Computed values

## trigonal CSi5 (P3m1, no. 156)
PBEsol results
bulk modulus K: 101 GPa

## wurtzite HgSe (P63mc)
PBE+D3(BJ) results
bulk modulus K: 48 GPa
observed: HgSe (zincblende, F-43m): bulk modulus = 51.7 GPa